DFT results

PBEsol run on ScHfSn [P4/nmm, tetragonal] finished: shear modulus = 35 GPa, modulus of elasticity = 92 GPa
r2SCAN+U run on Na2USe3 [C2/m] finished: shear modulus = 20 GPa, modulus of elasticity = 51 GPa
r2SCAN run on Mo3N2 [R-3m, rhombohedral] finished: shear modulus = 154 GPa, modulus of elasticity = 401 GPa
r2SCAN+rVV10 run on AgZnGaTe3 [P-4, tetragonal] finished: shear modulus = 20 GPa, modulus of elasticity = 52 GPa
r2SCAN run on Cu2GeSe2S [Imm2, orthorhombic] finished: shear modulus = 30 GPa, modulus of elasticity = 79 GPa
r2SCAN+U run on weberite Ca2Sb2O7 finished: shear modulus = 96 GPa, modulus of elasticity = 240 GPa
r2SCAN run on rock-salt DySb finished: shear modulus = 42 GPa, modulus of elasticity = 103 GPa
r2SCAN run on Hf2GeAs3 [P-4m2, tetragonal] finished: shear modulus = 56 GPa, modulus of elasticity = 144 GPa
PBEsol run on CrB-type HfAl [Cmcm, orthorhombic] finished: shear modulus = 78 GPa, modulus of elasticity = 193 GPa
r2SCAN run on V6C5 [P3112] finished: shear modulus = 186 GPa, modulus of elasticity = 447 GPa
r2SCAN run on InZr4Te8 [P-3m1] finished: shear modulus = 13 GPa, modulus of elasticity = 31 GPa
r2SCAN+rVV10 run on Bi2In2S5 [P-3m1, trigonal] finished: shear modulus = 21 GPa, modulus of elasticity = 54 GPa